crystal & case & theory & remark & result \\
\hline
reaction Al(EtCp)(CH3)2* → Al(CH3)2* + (EtCp)* on Al/Ru-terminated RuAl(110) & - & harmonic transition-state theory on RPBE//rev-vdW-DF2 & an adsorbate's ring lies on the surface, and has nearly left its metal; further bonds break past the saddle & log10 of the rate constant of the forward reaction in s⁻¹ at 200 °C 13.0; log10 of the rate constant of the forward reaction in s⁻¹ at 300 °C 13.1; log10 of the rate constant of the forward reaction in s⁻¹ at 400 °C 13.1 \\
reaction Ir(CH2CHCHCH)(Cp)* → Ir(Cp)* + CH2CHCHCH* on Ir(100) & - & harmonic transition-state theory on RPBE//rev-vdW-DF2 & - & log10 of the rate constant of the forward reaction in s⁻¹ at 200 °C 9.5; log10 of the rate constant of the forward reaction in s⁻¹ at 300 °C 10.1; log10 of the rate constant of the forward reaction in s⁻¹ at 400 °C 10.5; log10(k$_{rev}$/s⁻¹) at 300 °C, per site at unit coverages 1.2 \\
reaction TaCp2(NH)* → TaCp2N* + H* on N-terminated ε-TaN(10-11) & - & harmonic transition-state theory on optB88-vdW//rev-vdW-DF2 & the same calculation in rev-vdW-DF2 missed its lab check on barriers & log10 of the rate constant of the forward reaction in s⁻¹ at 200 °C -0.6; log10 of the rate constant of the forward reaction in s⁻¹ at 300 °C 1.9; log10 of the rate constant of the forward reaction in s⁻¹ at 400 °C 3.6 \\
N$_{2}$O* → N$_{2}$* + O* on Cp-precovered Mo(110) (2.3 Cp/nm²) & in-plane cell area 1.75 nm² & harmonic transition-state theory on r2SCAN+rVV10//rev-vdW-DF2 & the same calculation in rev-vdW-DF2 missed its lab check on clean surfaces' barriers; an adsorbed state may be short-lived; it may split as it lands & log10 of the rate constant of the forward reaction in s⁻¹ at 200 °C 12.8; log10 of the rate constant of the forward reaction in s⁻¹ at 300 °C 12.9; log10 of the rate constant of the forward reaction in s⁻¹ at 400 °C 13.0 \\
reaction Si2H6* → SiH3SiH2* + H* on Si-terminated PtSi(011) (axes b < a < c) precovered with 3.8 CH3 per nm² & in-plane cell area 1.58 nm² & harmonic transition-state theory on RPBE//rev-vdW-DF2 & the reactant is unbound in this method, so this means little & log10 of the rate constant of the forward reaction in s⁻¹ at 200 °C 8.6; log10 of the rate constant of the forward reaction in s⁻¹ at 300 °C 9.2; log10 of the rate constant of the forward reaction in s⁻¹ at 400 °C 9.6 \\
reaction AlCpCl* → Al(Cp)* + Cl* on Al/Ir-terminated IrAl(110) & - & harmonic transition-state theory on rev-vdW-DF2 & this method missed its lab check on barriers; an adsorbate's ring lies on the surface, and has nearly left its metal & log10 of the rate constant of the forward reaction in s⁻¹ at 200 °C 1.6; log10 of the rate constant of the forward reaction in s⁻¹ at 300 °C 3.9; log10 of the rate constant of the forward reaction in s⁻¹ at 400 °C 5.5 \\
SiHF$_{3}$* dissociation to SiF$_{3}$* + H* at the (111) surface of platinum & - & harmonic transition-state theory on r2SCAN+rVV10//rev-vdW-DF2 & the same calculation in rev-vdW-DF2 missed its lab check on barriers; the path may rise further; it probably has a faster way to split; only an estimate, as no saddle converged & log10 of the rate constant of the forward reaction in s⁻¹ at 200 °C 8.5; log10 of the rate constant of the forward reaction in s⁻¹ at 300 °C 9.1; log10 of the rate constant of the forward reaction in s⁻¹ at 400 °C 9.4; log10(k$_{rev}$/s⁻¹) at 300 °C, per site at unit coverages -6.1; log10 of the reactive sticking coefficient at 300 °C -3.4 \\
reaction Ru(acac)2(CO)2* + O* → Ru(CH3C(O)CHC(CH2)O)(acac)(CO)2* + OH* on Ru(10-15) & acac: acetylacetonate & harmonic transition-state theory on optB88-vdW//rev-vdW-DF2 & the same calculation in rev-vdW-DF2 missed its lab check on barriers; a lower path, on which other bonds change too, may exist; the barrier may be far too high, as the path may not begin at the reactant's lowest pose & base-10 logarithm of the per-site forward rate constant in s⁻¹ at 200 °C and unit coverages -3.0; base-10 logarithm of the per-site forward rate constant in s⁻¹ at 300 °C and unit coverages -0.3; base-10 logarithm of the per-site forward rate constant in s⁻¹ at 400 °C and unit coverages 1.7 \\
reaction Hf(cyclo[CCHCHCHCH])(Cp)* → Hf(Cp)* + cyclo[CCHCHCHCH]* on Si-terminated HfSi(210) (axes b < c < a) & - & harmonic transition-state theory on r2SCAN+rVV10//rev-vdW-DF2 & the same calculation in rev-vdW-DF2 missed its lab check on barriers & log10 of the rate constant of the forward reaction in s⁻¹ at 200 °C 1.5; log10 of the rate constant of the forward reaction in s⁻¹ at 300 °C 3.5; log10 of the rate constant of the forward reaction in s⁻¹ at 400 °C 4.9; log10(k$_{rev}$/s⁻¹) at 300 °C, per site at unit coverages 7.4 \\
step Ti(CH$_{3}$)Cl$_{3}$* + H* → TiCl$_{3}$* + CH$_{4}$* on Al$_{3}$Ti(110) with Al termination & - & harmonic transition-state theory on r2SCAN+rVV10//rev-vdW-DF2 & the same calculation in rev-vdW-DF2 missed its lab check on barriers; the barrier may be far too high, as the path may not begin at the reactant's lowest pose & base-10 logarithm of the per-site forward rate constant in s⁻¹ at 200 °C and unit coverages 3.0; base-10 logarithm of the per-site forward rate constant in s⁻¹ at 300 °C and unit coverages 4.8; base-10 logarithm of the per-site forward rate constant in s⁻¹ at 400 °C and unit coverages 6.2 \\
the reaction AlH3(N(CH3)3)* → AlH3* + N(CH3)3* on Al/Co-terminated CoAl(110) precovered with 3.3 CH2CHCH2 per nm² & 0.91 nm² cell & harmonic transition-state theory on r2SCAN+rVV10//rev-vdW-DF2 & the same calculation in rev-vdW-DF2 missed its lab check on clean surfaces' barriers; only an estimate, as no saddle converged; the slab's lower magnetic state isn't used; may be too fast, as any rise to the separated fragments isn't counted & log10 of the rate constant of the forward reaction in s⁻¹ at 200 °C 8.1; log10 of the rate constant of the forward reaction in s⁻¹ at 300 °C 9.1; log10 of the rate constant of the forward reaction in s⁻¹ at 400 °C 9.7; log10(reaction probability per collision from the gas) at 300 °C, site blocking by the layer ignored 0.0 \\
SiHCl$_{3}$* → SiCl$_{3}$* + H* step on Si-terminated TaSi$_{2}$(10-12) at a N(CH$_{3}$)$_{2}$ precoverage of 3.9 nm⁻² & in-plane cell area 1.53 nm² & harmonic transition-state theory on RPBE//rev-vdW-DF2 & the barrier may be too low, as DFT didn't follow the whole path; may be too fast, as any rise to the separated fragments isn't counted; the reactant is unbound in this method, so this means little & log10 of the rate constant of the forward reaction in s⁻¹ at 200 °C -6.6; log10 of the rate constant of the forward reaction in s⁻¹ at 300 °C -3.2; log10 of the rate constant of the forward reaction in s⁻¹ at 400 °C -0.9 \\